CsNaPbCl6 (cesium sodium lead chloride) in P312, no. 149 was studied in r2SCAN+rVV10, where its magnitude of e²qQ/h at the Na site equals 0.580 MHz, its highest nuclear quadrupole resonance frequency of sodium equals 0.290 MHz, its electric field gradient (EFG) Vzz at lead nuclei equals -1.01 ×10²¹ V/m², its electric field gradient asymmetry η at the lead nucleus equals 0.00, its electric field gradient (EFG) Vzz at chlorine nuclei equals 18.9 ×10²¹ V/m² and its electric field gradient asymmetry η at the chlorine nucleus equals 0.11.
Mn5B2As in I4/mcm, no. 140 was studied in r²SCAN, where its magnitude of e²qQ/h at the As site equals 44.5 MHz and its highest nuclear quadrupole resonance frequency of arsenic equals 22.3 MHz.